DFT results

With r2SCAN-D4//ωB97X-D3(BJ), we obtain for gaseous TiCl3(NHMe) (name: trichloro(methylamido)titanium) (remark: not checked against measurements) a vertical ionisation energy (VIE) of 9.50 eV, a vertical electron affinity (VEA) of 1.25 eV, an electron affinity E(optimized neutral) − E(optimized anion) of 1.78 eV and a VDE (anion) of 2.09 eV.

With CCSD(T)//ωB97X-D3(BJ), we obtain for gaseous ScH(vinyl)2 (name: hydridodivinylscandium) (remark: not checked against measurements) a vertical ionisation energy (VIE) of 9.29 eV, an adiabatic IP (cation undergoes rearrangement) of 6.05 eV, a vertical electron affinity (VEA) of 0.12 eV, an adiabatic EA with rearrangement of the anion of 0.32 eV and a VDE of the anion after isomerisation of 0.71 eV.

With B2GP-PLYP-D3(BJ)//ωB97X-D3(BJ), we obtain for gaseous MoOCl4 (name: tetrachlorooxomolybdenum) (remark: not checked against measurements) a vertical ionisation energy (VIE) of 10.93 eV, an adiabatic ionization energy of 10.11 eV, a vertical electron affinity (VEA) of 3.89 eV, an electron affinity E(optimized neutral) − E(optimized anion) of 4.19 eV and a VDE (anion) of 4.27 eV.

Calculations on gaseous P(tBu)Cl2 (name: (tert-butyl)dichlorophosphine) with r2SCAN-D4//ωB97X-D3(BJ) (remark: this method's mean absolute error is over its lab check's limit) yield a vertical ionisation energy (VIE) of 8.91 eV.

Calculations on gaseous Ga(OH2) (name: aquagallium) with r2SCAN-D4//ωB97X-D3(BJ) (remark: not checked against measurements) yield a vertical ionisation energy (VIE) of 5.37 eV, an adiabatic ionization energy of 5.27 eV, an adiabatic electron affinity (AEA) with the anion as a loose complex of fragments of 0.58 eV and a negative-ion vertical detachment energy (ion made up of loosely held fragments) of 0.78 eV.

Calculations on gaseous Co(O)H2 (name: dihydridooxocobalt) with B2GP-PLYP-D3(BJ)//ωB97X-D3(BJ) (remark: not checked against measurements; spin-contaminated; a species has a lower, rearranged form; the neutral has a lower form) yield a vertical ionisation energy (VIE) of 9.51 eV.

Calculations on gaseous ScCl2(SMe) (name: dichloro(methanethiolato)scandium) with ωB97M-V//ωB97X-D3(BJ) (remark: not checked against measurements) yield a vertical ionisation energy (VIE) of 9.52 eV, an adiabatic ionization energy of 8.91 eV, a vertical electron affinity (VEA) of 1.35 eV, an electron affinity E(optimized neutral) − E(optimized anion) of 1.65 eV and a VDE (anion) of 1.88 eV.

With ωB97M-V//ωB97X-D3(BJ), we obtain for gaseous InCl2 (name: indium dichloride) (remark: not checked against measurements) a vertical ionisation energy (VIE) of 9.12 eV, an adiabatic ionization energy of 8.09 eV, a vertical electron affinity (VEA) of 2.70 eV, an electron affinity E(optimized neutral) − E(optimized anion) of 3.31 eV and a VDE (anion) of 3.74 eV.

With ωB97M-V//ωB97X-D3(BJ), we obtain for gaseous BH2 (name: boron dihydride) (remark: not checked against measurements) a vertical ionisation energy (VIE) of 8.94 eV and a vertical electron affinity (VEA) of 0.25 eV.

Calculations on gaseous CClBrI (name: bromochloroiodomethyl radical) with B2GP-PLYP-D3(BJ)//ωB97X-D3(BJ) (remark: not checked against measurements) yield a vertical ionisation energy (VIE) of 7.88 eV, a vertical electron affinity (VEA) of 0.98 eV, an electron affinity E(optimized neutral) − E(optimized anion) of 2.21 eV and a VDE (anion) of 3.10 eV.

Calculations on gaseous TiCp (name: (cyclopentadienyl)titanium) with PBE0-D3(BJ)//ωB97X-D3(BJ) (remark: not checked against measurements; a ground state's spin is unsure) yield a vertical ionisation energy (VIE) of 5.58 eV, an adiabatic ionization energy of 5.50 eV, an electron affinity E(optimized neutral) − E(optimized anion) of 0.33 eV and a VDE (anion) of 0.37 eV.

With B2GP-PLYP-D3(BJ)//ωB97X-D3(BJ), we obtain for gaseous Ru(CO)3(NMe3) (name: tricarbonyl(trimethylamine)ruthenium) (remark: not checked against measurements; an electronic state is unsure) a vertical ionisation energy (VIE) of 7.86 eV.